| Formula | Space group | System | Functional | Energy of the cheapest swap of two unlike atoms [eV] |
|---|---|---|---|---|
| Zr2Ni3Ga5 | Cmc21 | - | r2SCAN | 0.94 |
| Mn5Ga2Al | I4/mmm | - | r2SCAN | -0.12 |
| Ti₅Sn₃ | No. 193 | - | r2SCAN | 2.23 |
| La5In2 | Ibam | - | r2SCAN | 0.74 |
| KLaTe₄ | No. 125 | elements: metals | r2SCAN | 1.49 |
| CuMgInTe₃ | No. 8 | - | r2SCAN+rVV10 | 0.11 |
| ThSnPo | No. 129 | elements: metals | r2SCAN | 1.48 |
| FeSiB | C2/m | - | r2SCAN | 1.69 |